compound; space group; theory; result
rhombohedral Cs8LaIr7O24; R-3m; r²SCAN; "density 6.88 g/cm³; energy above competing phases -16 meV/atom; cohesive energy 4.56 eV/atom"
trigonal Ge4Te5; P-3m1; r2SCAN+D4; formation energy -0.02 eV per atom